With RPBE//rev-vdW-DF2, we obtain for HCHO(ads) → HCO(ads) + H(ads) on Mo(110) at a Br precoverage of 6.2 nm⁻² (in-plane cell area 1.12 nm²) an activation barrier from the adsorbed reactant of 0.33 eV, a reverse activation barrier from the separately adsorbed products of 0.90 eV and an energy of the transition state less that on the clean surface, both relative to the gas of 0.71 eV. Calculations on the reaction CH3CH2CH2CH2* → CH3CH2CH2CH* + H* on Al-terminated Ni2Al3(10-11) with optB88-vdW//rev-vdW-DF2 (remark: the same calculation in rev-vdW-DF2 missed its lab check) yield an activation barrier from the adsorbed reactant of 1.45 eV. Calculations on the reaction SiH3Cl* → SiH3* + Cl* on Si-terminated CoSi2(111) precovered with 0.7 iPr-dad per nm² (1.49 nm² cell, iPr-dad: 1,4-diisopropyl-1,4-diazabutadiene) with rev-vdW-DF2 (remark: this method missed its lab check on clean surfaces' barriers) yield an activation barrier from the adsorbed reactant of 0.81 eV, a reverse activation barrier from the separately adsorbed products of 1.65 eV and an energy of the transition state relative to the gas-phase reactant of 0.41 eV. Calculations on the reaction Si2Cl6* → SiCl2SiCl3* + Cl* on Si-terminated PtSi(011) (axes b < a < c) precovered with 5.1 F per nm² (in-plane cell area 1.58 nm²) with optB88-vdW//rev-vdW-DF2 (remark: the same calculation in rev-vdW-DF2 missed its lab check on clean surfaces' barriers; the layer rearranges into a higher form than its reference, and a lower one may exist) yield an activation barrier from the adsorbed reactant of 2.70 eV, an energy of the transition state relative to the gas-phase reactant of 2.10 eV and an energy of the transition state less that on the clean surface, both relative to the gas of 2.31 eV. Calculations on MoO2Cl2* → MoO2Cl* + Cl* on Mo3Si(110), Si-terminated, 3.7 N(CH3)2 nm⁻² precoverage (in-plane cell area 1.35 nm²) with optB88-vdW//rev-vdW-DF2 (remark: the same calculation in rev-vdW-DF2 missed its lab check on clean surfaces' barriers; the layer rearranges into a higher form than its reference, and a lower one may exist; the search may have missed a lower arrangement of the layer) yield an activation barrier from the adsorbed reactant of 0.63 eV, an energy of the transition state relative to the gas-phase reactant of -1.90 eV and an energy of the transition state less that on the clean surface, both relative to the gas of 0.73 eV. Calculations on the reaction Ni(dmap)2* → Ni(CH3N(CH3)CH2C(CH3)O)(dmap)* + H* on Al/Ni-terminated NiAl(110) precovered with 4.9 Al(CH3) per nm² (1.64 nm² cell, dmap: 1-dimethylamino-2-propoxide) with RPBE//rev-vdW-DF2 (remark: the layer rearranges into a higher form than its reference, and a lower one may exist; an adsorbed state may be short-lived; the barrier may be too high, as the path starts above the reactants' lowest state; the reactant is unbound in this method, so this means little; the top lies below the separated reactants or products) yield an activation barrier from the adsorbed reactant of 0.94 eV. Calculations on ZrBr* dissociation to Zr* + Br* on Al-terminated ZrAl3(110) (D0₂₃ structure) with rev-vdW-DF2 (remark: this method missed its lab check) yield an activation barrier from the adsorbed reactant of 1.14 eV. Calculations on HCl* → Cl* + H* on Si-terminated IrSi(011) (b < a < c setting) with 12.7 F/nm² preadsorbed (in-plane cell area 1.57 nm²) with rev-vdW-DF2 (remark: this method missed its lab check on clean surfaces' barriers; the surface itself rearranges; the layer rearranges into a lower form than its reference; the layer has a lower arrangement that the search missed; counts from the reactant's rearranged layer; the search may have missed a lower arrangement of the layer; may include a further rebuilding of the surface; the layer is metastable; only an estimate, as no saddle converged; the top lies below the separated reactants or products) yield an activation barrier from the adsorbed reactant of -0.04 eV. With rev-vdW-DF2, we obtain for adsorbed Si2Cl6 → adsorbed SiCl2SiCl3 + adsorbed Cl on Ni/Si-terminated NiSi(111) bearing 1.9 acac ligands per nm² (1.54 nm² cell, acac: acetylacetonate) (remark: this method missed its lab check on clean surfaces' barriers) an activation barrier from the adsorbed reactant of 0.84 eV and an energy of the transition state relative to the gas-phase reactant of 0.21 eV. Calculations on the reaction Rh(CH2CHCH2)(CO)2* → Rh(CH2CHCH)(CO)2* + H* on Rh(111) precovered with 7.9 CO per nm² (1.01 nm² cell) with RPBE//rev-vdW-DF2 (remark: the barrier may be too high, as the path starts above the reactants' lowest state; the layer rearranges into a higher form than its reference, and a lower one may exist; the reactant is unbound in this method, so this means little) yield an activation barrier from the adsorbed reactant of 1.45 eV. Calculations on the reaction Co(iPr-dad)2* → Co(iPr-dad)* + iPr-dad* on Co/Si-terminated CoSi(100) precovered with 20.5 Co per nm² (1.56 nm² cell, iPr-dad: 1,4-diisopropyl-1,4-diazabutadiene) with r2SCAN+rVV10//rev-vdW-DF2 (remark: the same calculation in rev-vdW-DF2 missed its lab check on clean surfaces' barriers; the energy of spin polarization is rev-vdW-DF2's; the barrier may be far too high, as the path may not begin at the reactant's lowest pose; the surface itself rearranges; DFT didn't follow the whole path; the slab's lower magnetic state isn't used; may be off by tenths of an eV, from the treatment of spin) yield an activation barrier from the adsorbed reactant of 3.20 eV. Calculations on on-surface decomposition of Al(N(CH3)2)2I* to Al(N(CH3)2)2* and I* on Al/Cu-terminated η2-CuAl(001) (b < c < a convention) with RPBE//rev-vdW-DF2 yield an activation barrier from the adsorbed reactant of 0.63 eV and an energy of the transition state relative to the gas-phase reactant of -0.97 eV. Calculations on the surface reaction (CH3)2NNH2(ads) → CH3N(CH2)NH2(ads) + H(ads) on Ir(111) precovered with 1.9 ethylcyclopentadienyl groups per nm² (in-plane cell area 1.61 nm²) with RPBE//rev-vdW-DF2 yield an activation barrier from the adsorbed reactant of 0.79 eV. Calculations on the reaction Cu(acac)* → Cu(CH3C(O)CHC(CH2)O)* + H* on Al/Cu-terminated θ-CuAl2(101) (acac: acetylacetonate) with rev-vdW-DF2 (remark: this method missed its lab check) yield an activation barrier from the adsorbed reactant of 1.13 eV. With RPBE//rev-vdW-DF2, we obtain for the surface reaction SiH2Cl2_ad → SiHCl2_ad + H_ad on Si-terminated WSi2(112) (tetragonal phase) in the presence of 6.4 coadsorbed Br per nm² (in-plane cell area 1.24 nm²) (remark: the surface itself rearranges; an adsorbed state may be short-lived; the layer has a lower arrangement that the search missed; the barrier may be too high, as the path starts above the reactants' lowest state; the layer rearranges into a higher form than its reference, and a lower one may exist; the reactant is unbound in this method, so this means little) an activation barrier from the adsorbed reactant of 2.38 eV. Calculations on the reaction CH3CH(CH3)OH* → CH3C(CH3)OH* + H* on Ru(0001) precovered with 2.9 PF3 per nm² (1.02 nm² cell) with RPBE//rev-vdW-DF2 yield an activation barrier from the adsorbed reactant of 1.26 eV and an energy of the transition state less that on the clean surface, both relative to the gas of 0.10 eV. Calculations on SiClF* → SiF* + Cl* on the Mo/Si-terminated (110) surface of tetragonal MoSi2 with optB88-vdW//rev-vdW-DF2 (remark: the same calculation in rev-vdW-DF2 missed its lab check) yield an activation barrier from the adsorbed reactant of 0.15 eV. With optB88-vdW//rev-vdW-DF2, we obtain for the elementary step Ni(CH2CHCH2)2(ads) → Ni(CH2CHCH2)(CH2CHCH)(ads) + H(ads) on CH3-precovered (6.7 nm⁻²) δ-Ni2Si(100) with Ni termination, indexed in the b < a < c setting (in-plane cell area 1.05 nm²) (remark: the same calculation in rev-vdW-DF2 missed its lab check on clean surfaces' barriers; the surface itself rearranges; the layer rearranges into a higher form than its reference, and a lower one may exist; getting through the layer probably has a higher barrier) an activation barrier from the adsorbed reactant of 0.86 eV and an energy of the transition state relative to the gas-phase reactant of 0.20 eV. With rev-vdW-DF2, we obtain for the surface reaction CHCHCHCHC_ads → CCHCHCHC_ads + H_ads on RuAl(110), Al/Ru termination (remark: this method missed its lab check) an activation barrier from the adsorbed reactant of 0.01 eV. With optB88-vdW//rev-vdW-DF2, we obtain for hydrogen transfer to the surface (Si3H8* → SiH3SiHSiH3* + H*) on Si-terminated C54-TiSi2(111) with an initial Br adatom density of 8.8 nm⁻² (in-plane cell area 1.36 nm²) (remark: the same calculation in rev-vdW-DF2 missed its lab check on clean surfaces' barriers; the surface itself rearranges; the layer rearranges into a lower form than its reference; it may split as it lands; the layer has a lower arrangement that the search missed; counts from the reactant's rearranged layer; the top may be too high, as its layer is in a higher form than the reactant's; the search may have missed a lower arrangement of the layer; may include a further rebuilding of the surface; the layer is metastable) an activation barrier from the adsorbed reactant of 2.13 eV. Calculations on the reaction Mo(NH2)(PF3)5* → Mo(PF3)5* + NH2* on Mo/N-terminated β-Mo2N(001) with r2SCAN+rVV10//rev-vdW-DF2 (remark: the same calculation in rev-vdW-DF2 missed its lab check; further bonds break past the saddle) yield an activation barrier from the adsorbed reactant of 0.47 eV. Calculations on Si(CH3)2(OC(CH3)(CHC(CH3)(O)))* → Si(CH3)(OC(CH3)(CHC(CH3)(O)))* + CH3* on the Pt(111) surface with rev-vdW-DF2 (remark: this method missed its lab check) yield an activation barrier from the adsorbed reactant of 0.44 eV. Calculations on the surface reaction CH3CH2CH3_ads → CH3CH2CH2_ads + H_ads on Ti5Si3(0001), Si/Ti termination with RPBE//rev-vdW-DF2 (remark: the program warned about an electronic state; the reactant is unbound in this method, so this means little) yield an activation barrier from the adsorbed reactant of 0.70 eV.